Simulation summary

compound	space group	case	functional	result
HfZrCN	P4mm	Nb_Zr (next to 2 C and 4 N), 1-in-12 replacement	HSE06	density of states within about 0.4 eV of the Fermi level 0.190 states/eV per atom
HfCrSi	Pnma	Ta_Hf, 1-in-8 replacement	HISS	density of states within about 0.4 eV of the Fermi level 0.282 states/eV per atom
HfNi2Si3	C2/m	-	HSE06	density of states within about 0.4 eV of the Fermi level 0.258 states/eV per atom
Ti3Te	Pm-3n	-	PBEsol	density of states within about 0.4 eV of the Fermi level 1.346 states/eV per atom
Sc5CN4	I4/m	-	MS2	density of states within about 0.4 eV of the Fermi level 0.279 states/eV per atom
NbW2	P-3m1	-	r2SCAN+SOC	density of states within about 0.4 eV of the Fermi level 0.464 states/eV per atom
cubic Sc3In	-	-	PBEsol	density of states within about 0.4 eV of the Fermi level 1.426 states/eV per atom
Fe9Co2Pt	P4/mmm	-	HSEsol	density of states within about 0.4 eV of the Fermi level 0.329 states/eV per atom; spin polarisation near the Fermi level -37.00 %; largest spin moment on one atom 3.197 μB